When Tl₂Se₅(010) (C2/m, no. 12) (12.3 Å film) is calculated with PBEsol, the γ_surf is 0.21 J/m².
When ScAgCuIn(110) (F4̄3m, no. 216) (11.5 Å film) is calculated with HSE06 (remark: doubtful: it includes the strain energy of another functional's geometry), the γ_surf is 1.25 J/m².
We ran r2SCAN on the (100) surface of SrMnNiAs2 (I-4m2) (8.0 Å film) (remark: doubtful: it includes the strain energy of another functional's geometry) and found that its γ_surf is 1.05 J/m².
When ordered Sr₀.₂₅Ca₀.₇₅Cu(112̄0) (P3m1, no. 156) (10.4 Å film) is calculated with r2SCAN, the γ_surf is 0.79 J/m².
When ordered Sc₀.₂₅In₀.₅Ga₀.₂₅N(010) (C2/m, no. 12) (6.4 Å film) is calculated with PBEsol, the γ_surf is 1.80 J/m².
When Mn₃Fe₄Co₂Ni(110) (Pmmm, no. 47) (8.0 Å film) is calculated with PBEsol (remark: doubtful), the γ_surf is 2.87 J/m².
We ran r2SCAN+rVV10 on CoGa₂Al₆(001) (Immm, no. 71) (12.4 Å film) and found that its γ_surf is 1.14 J/m².
We ran PBEsol on ScHf₂Zr₄(112̄0) (R3̄m, no. 166) (4.8 Å film) and found that its γ_surf is 1.75 J/m².